O1-CoO2 (space group P-3m1); r²SCAN+U+rVV10; band-gap shift per unit pressure: -34.4 meV/GPa; calculated volume deformation potential of the band gap a_V: 1.49 eV; calculated V(∂E_g^dir/∂V): 1.70 eV; normalized volume derivative of the magnetic moment, (V/M)(dM/dV): 0.27; hydrostatic bulk modulus: 43.2 GPa
NaLiAl2Te4 (space group I-4); r²SCAN+rVV10; electron mass m* in the basal (ab) plane: 0.52 mₑ; electron effective mass along [001]: 0.49 mₑ
UMn4Al8 (space group I4/mmm, #139); r2SCAN; Al 3p electron count per atom (filled states): 2.2; centroid of the occupied Al 3p PDOS (E_F = 0): -3.54 eV
ScPuBr5 (space group P21/m, #11); r²SCAN+rVV10; formation energy per atom: -1.88 eV per atom